Computed values

huntite-type YbAl₃(BO₃)₄ by r2SCAN (remark: the magnetic order is undecided) -> highest magnetic moment on any atom 0.94 μ_B, spontaneous magnetization 0.07 T, magnetic energy difference ΔE = E_other − EFM (lowest-energy other order) 0.0 meV per magnetic atom
Mn₃RuAl₄ (Pmma) by r2SCAN -> highest magnetic moment on any atom 3.21 μ_B, spontaneous magnetization 0.00 T, modulus of the electron spin polarization P(EF) 0.00 %, magnetic energy difference ΔE = E_other − EFM (lowest-energy other order) -23 meV per magnetic atom
SrRhO3 (I4/mcm) by r2SCAN -> highest magnetic moment on any atom 0.53 μ_B, spontaneous magnetization 0.20 T, modulus of the electron spin polarization P(EF) 94 %, magnetic energy difference ΔE = E_other − EFM (lowest-energy other order) 17 meV per magnetic atom
Ba2MnRuO6 (C2/m) by r2SCAN -> highest magnetic moment on any atom 3.12 μ_B, spontaneous magnetization 0.00 T, magnetic energy difference ΔE = E_other − EFM (lowest-energy other order) -60 meV per magnetic atom